Simulation summary

1. InGa2P2As in P3m1: rev-vdW-DF2 volume 24 Å³/atom
2. BiSb3Te6 in Cm: PBE+D3(BJ) volume 32 Å³/atom
3. zinc-blende GaP in F-43m, -1% biaxial strain in the (110) plane: GFN1-xTB (tight binding) lowest optical phonon at the zone centre (negative if imaginary) 303.1 cm⁻¹
4. Sr2SbTaO6 in P4/mmm, at 8 GPa: PBEsol volume 14 Å³/atom